TaNi₇ [P6̄m2] by MACE-MPA-0 (machine-learned potential) -> shear modulus (Hill average) 74.23 GPa, Young's modulus (Hill average) 198.6 GPa, elastic constant C11 313.6 GPa, elastic constant C12 176.6 GPa, elastic constant C13 126.4 GPa, elastic constant C33 352.5 GPa
InS [P3̄m1] by LDA -> shear modulus (Hill average) 19.94 GPa, Young's modulus (Hill average) 50.23 GPa, elastic constant C11 87.29 GPa, elastic constant C12 26.39 GPa, elastic constant C13 19.97 GPa
Cd₂Hg₂SSe₃ [P3m1] by Stillinger-Weber (force field) -> shear modulus (Hill average) 26.15 GPa, Young's modulus (Hill average) 67.70 GPa, elastic constant C11 91.70 GPa, elastic constant C12 37.63 GPa, elastic constant C13 34.74 GPa, elastic constant C33 96.90 GPa
NaBaCoH₆ [F4̄3m] by PET-OMat-S (machine-learned potential) -> shear modulus (Hill average) 13.47 GPa, Young's modulus (Hill average) 35.65 GPa, elastic constant C11 58.87 GPa, elastic constant C12 20.88 GPa, elastic constant C44 10.68 GPa, Poisson's ratio (Hill average) 0.323